First-principles data

- WIr on InAs(001): r2SCAN with HSE06 band edges (remark: this method failed its lab check) n-type Schottky barrier -0.16 eV, p-type Schottky barrier 0.41 eV
- CoSn2 on GaN(0001): r2SCAN with HSE06 band edges (remark: this method failed its lab check) n-type Schottky barrier 0.67 eV, p-type Schottky barrier 2.48 eV
- Ca3Au on CdSe(10-10): r2SCAN with HSE06 band edges (remark: this method failed its lab check) n-type Schottky barrier -0.86 eV, p-type Schottky barrier 2.28 eV
- Pnma GdAlO3(001) with an I4/mmm TiAl3(112) overlayer: r2SCAN+rVV10 with HSE06 band edges (remark: this method failed a lab check: a barrier's change between two metals on one substrate; 4f levels left out) n-type Schottky barrier 2.43 eV, p-type Schottky barrier 4.40 eV
- a-Zr0.6Dy0.4O1.54N0.17–Ge interface: r2SCAN with hybrid band edges (remark: a learned potential made the glass; this method failed its lab check; 4f levels left out) conduction band offset (insulator relative to the semiconductor) 2.096 eV, valence band offset (barrier for holes) 1.983 eV
- P6_3/m Si3N4(10-10) with a P4/mmm TiAlN2(001) [rock salt (100)] overlayer: r2SCAN+rVV10 with HSE06 band edges (remark: this method failed a lab check: a barrier's change between two metals on one substrate) n-type Schottky barrier 2.17 eV, p-type Schottky barrier 3.62 eV
- Ir on BAs(001): r2SCAN with HSE06 band edges (remark: this method failed a lab check: a barrier's change between two contacts on one III–V crystal; this method failed a lab check: a barrier's change between two nitrides or other such compounds on Si or Ge) n-type Schottky barrier 1.24 eV, p-type Schottky barrier 0.52 eV
- Cmce Bi2TeO6(010) with a Pm-3m LaZn(100) overlayer: r2SCAN+rVV10 with HSE06 band edges (remark: this method failed a lab check: a barrier's change between two metals on one substrate) n-type Schottky barrier 0.50 eV, p-type Schottky barrier 2.47 eV
- ScNi on Ge(110): r2SCAN with HSE06 band edges (remark: this method failed its lab check) n-type Schottky barrier 0.43 eV, p-type Schottky barrier 0.23 eV
- La on AlN(10-10): r2SCAN with HSE06 band edges (remark: this method failed its lab check) n-type Schottky barrier 2.55 eV, p-type Schottky barrier 3.06 eV
- Pt3In on AlGaN2(10-10): r2SCAN with HSE06 band edges (remark: this method failed its lab check) n-type Schottky barrier 2.22 eV, p-type Schottky barrier 1.96 eV
- Pna2_1 MgSiN2(100) with a Fm-3m Al(111) overlayer: r2SCAN+rVV10 with HSE06 band edges (remark: this method failed a lab check: a barrier's change between two metals on one substrate) n-type Schottky barrier 2.69 eV, p-type Schottky barrier 2.89 eV